Calculated properties

[DFT-r2SCAN] LiNaS2Zn in P3m1, No. 156: me* = 0.23 m_0
[DFT-PBEsol] Al5As3PSb in C222, No. 21, C2 order with 40% unlike pairs: me* = 0.22 m_0
[SCAN] Mg3HgZnTe5 in R3m: me* = 0.09 m_0
[N12] Br2KTl in R-3m, No. 166: me* = 0.45 m_0